Calculated properties

MgCdAs4 (P2221) | G0W0 with spin-orbit coupling | computed band gap: 1.60 eV
BiZr31O64 (Cm) | HSE | computed band gap: 2.39 eV
LiIn3Al2As4Te2 (P-4m2) | r2SCAN+rVV10 | computed band gap: 1.17 eV
Si15BC16 (Cm) | r2SCANh | computed band gap: 3.05 eV
Li2HgGeSe4 (Pna21) | HSE | computed band gap: 2.28 eV [lab value: Li2HgGeSe4 (orthorhombic, Pmn21): band gap 2.27 eV]
YBiO4 (P4/nbm) | HSE06+D3 | computed band gap: 2.61 eV
K15BaO(CN2)7(OH) (Cm) | r2SCAN+rVV10 | computed band gap: 3.70 eV
LiSr2TiN3 (P4/nmm) | HSE | computed band gap: 0.53 eV